Computed values

Co2 Ni1 Ru1 Si8 (R3m), uniaxial [0001] strain of -3% by MACE-MPA-0 (machine-learned potential) → strain energy E_s 6.647 meV/atom, uniaxial stress (+ tensile, − compressive) -5.362 GPa
K2NiF4-type Ba2SnO4, -3.6% isotropic strain within the (001) plane by DFT-LDA → calculated bandgap 2.60 eV
HfTiO4 (P4/nbm), -0.8% biaxial strain in the (001) plane by revPBE → calculated minimum direct band gap 3.107 eV
B2Te5 (I4/m) by PET-MAD-S 1.6 (machine-learned potential) → c44 18.91 GPa, Poisson's ratio ν_H in the Hill approximation 0.177, longitudinal sound speed in the polycrystalline material 3.109 km s⁻¹, S-wave velocity of the polycrystalline material 1.948 km s⁻¹, Debye temperature Θ_D from the average sound velocity 212.3 K
S2 Se2 Ta1 W1, two-dimensional (2D) nanosheet by DFT (PBEsol) → lattice constant a 3.295 angstrom, unit-cell edge length b 5.703 angstrom, mean NN distance 2.454 angstrom, vertical distance between the top and bottom atoms 3.435 angstrom, d_min(W–first shell) 2.396 angstrom, maximum distance from W to its first-shell neighbors 2.547 angstrom
Cd1 I3 K1 (Pm-3m), at p = 8 GPa by r2SCAN meta-GGA → calculated minimum direct band gap 1.065 eV
Ga2AlSbAs2 (Cm), +2% biaxial strain in the (001) plane, other dimensions held by SCAN → average electron effective mass 0.04 m_0
CrPI (P-6m2), on the lattice of MoPI by optB88-vdW → DOS within ~0.2 eV of E_F 0.734 states/eV per atom, spin polarisation near the Fermi level 94.28 %, highest spin magnetic moment among all atomic sites 3.995 μB
Ge1 O4 Sn2 Zn1 (P4/nmm) by rVV10 → atomic volume 16.3 Å³ per atom
Cu3 P1 S2 Se2 (C2) by DFT (PBE) → calculated bandgap 0.45 eV
Cd3 Mg1 O4 (Cm) by HSE06 hybrid DFT → calculated minimum direct band gap 1.662 eV
Ag3 Cs1 S2 (C2/m) by DFT (PBEsol) → E_form -0.42 eV per atom
Mn1 Te1 (P6_3/mmc), +1% isotropic strain within the (11-20) plane by WC → net spin moment 0.00 Bohr magnetons per atom
Mo1 Si4 W1 (P2), uniaxial [100] strain of +3% by PET-OMat-S+D3(BJ) (machine-learned potential) → strain energy E_s 12.56 meV/atom, uniaxial stress (+ tensile, − compressive) 9.790 GPa
As1 Pt1 Sr1 (P6_3/mmc), uniaxial [1-100] strain of -1.2% by PET-OMat-S (machine-learned potential) → atomic volume 24.1 Å³ per atom
Ag1 Cd1 Hf2 (P4mm), +3% isotropic strain within the (001) plane by DFT (PBE) (remark: doubtful: differences from other cells or methods may come from unequal k-meshes, smearings or other settings) → wavenumber of the lowest-lying optical phonon at the Brillouin zone centre (negative if imaginary) 84.23 1/cm
Ge3 Sn1 (R3m) by SevenNet-l3i5 (machine-learned potential) → E_form 0.02 eV per atom
Mo1 Zn3 (Pm-3m) by DFT (PBE) → D_calc 8.415 g/cm^3, mean NN distance 2.731 angstrom, lattice constant a 3.863 angstrom, ⟨d⟩ from the Mo site to its 12 NNs 2.731 angstrom
As1 In3 Sb2 (I4/mmm), -3% isotropic strain within the (001) plane by DFT (PBE) → out-of-plane strain normal to (001) 1.793 %
PbCdSSe (R3m), +1% uniaxial strain along [0001] by MACE-MPA-0 (machine-learned potential) → strain energy E_s 0.394 meV/atom, uniaxial stress (+ tensile, − compressive) 0.494 GPa
cubic perovskite BaRuO3 (Pm-3m) by DFT-LDA (remark: doubtful) → highest spin magnetic moment among all atomic sites 0.109 μB
Ge1 In2 O7 Si1 (Cm) by DFT (PBEsol) → atomic volume 12.4 Å³ per atom
LiHS (Pmc21), -1% uniaxial strain along [010] by DFT (PBEsol) → wavenumber of the lowest-lying optical phonon at the Brillouin zone centre (negative if imaginary) 40.70 1/cm, mean high-frequency relative permittivity 3.302, n_avg (long-wavelength limit, mean over directions) 1.817
As2 In4 P1 Sb1 (R3m), (0001)-plane biaxial strain: +3%, cell clamped out of plane by SevenNet-l3i5 (machine-learned potential) → strain energy E_s 16.80 meV/atom, mean in-plane stress σ_∥ (positive = tensile) 2.767 GPa
Ga2 Y1 (P6/mmm), uniaxial [0001] strain of +3% by r2SCAN meta-GGA (remark: doubtful: the differences between the cells may be largely numerical noise or rounding) → wavenumber of the lowest-lying optical phonon at the Brillouin zone centre (negative if imaginary) 53.97 1/cm
S2 Se2 Si1 Sn1 (P2/m), with the lattice vectors of SnGeS2Se2 by rev-vdW-DF2 (remark: doubtful: the gap is so narrow that the bands may be crossed or inverted) → calculated bandgap 0.12 eV
As1 Nb2 P3 Ta2 (C2), uniaxial [100] strain of -1% by DFT-LDA (remark: doubtful) → DOS within ~0.2 eV of E_F 0.107 states/eV per atom
O6 Pb2 Ti1 Zr1 (I4/m), +3% isotropic strain within the (001) plane by MACE-MPA-0 (machine-learned potential) → atomic volume 14.1 Å³ per atom
antifluorite Mg2C, uniaxial [001] strain of -3.6% by DFT-LDA → atomic volume 12.4 Å³ per atom
As1 In3 N1 P1 (Imm2), +2.25% shear deformation between [010] and [001] by DFT (PBEsol) → strain energy E_s 1.368 meV/atom, shear stress σ_s 0.868 GPa
Co1 Cu3 Ni2 Sn2 (Pm) by DFT-LDA → atomic volume 12.6 Å³ per atom
half-Heusler MgPtSb (F-43m) by SevenNet-0 (machine-learned potential) (remark: without LO-TO splitting) → highest phonon wavenumber at q = 0 (without LO–TO splitting) 210 1/cm